First-principles data

- Tl2Er [Cmmm]: r2SCAN volume 26.0 Å³/atom
- GaY3N2 [P63/mmc]: LDA volume 17.2 Å³/atom
- Mo24V24C24Se [P31m], without spin polarization: r2SCAN volume 11.7 Å³/atom
- CaGeF6 [Fm-3m]: r2SCAN+rVV10 volume 16.3 Å³/atom